DFT results

| Crystal | Symmetry | Functional | Net moment [μB per atom] |
|---|---|---|---|
| MnCo5Zn2 intermetallic | I4/mmm, #139 | r2SCAN meta-GGA | 0.00 |
| MnSbS2Br | C2/m, #12 | r²SCAN+rVV10 | 0.00 |
| potassium nickel neptunium sulfide (KNiNp2S4) | Cmcm, #63 | r2SCAN meta-GGA | 0.88 |
| U2Co2In intermetallic | P4/mbm, #127 | r2SCAN meta-GGA | 0.63 |
| silver iridium oxide (Ag2IrO4) | C2/m, #12 | r2SCAN meta-GGA | 0.12 |
| lithium magnesium rhodium oxide (LiMgRhO4) | Imma, #74 | r2SCAN meta-GGA | 0.00 |
| Hf3NiCu2 intermetallic | Cmmm, #65 | r2SCAN meta-GGA | 0.12 |
| Mg2CuTeO6 | P1, #1 | r²SCAN+U | 0.00 |
| rubidium silver plutonium chloride (Rb3Ag2PuCl9) | C2/m, #12 | r²SCAN+rVV10 | 0.00 |
| FeSe2O5 | C2/c, #15 | r²SCAN+U | 0.00 |
| copper iron sulfide (Cu3FeS4) | I-42m, #121 | r2SCAN meta-GGA | 0.38 |
| manganese palladium telluride (MnPd6Te) | P4/mmm, #123 | r2SCAN meta-GGA | 0.00 |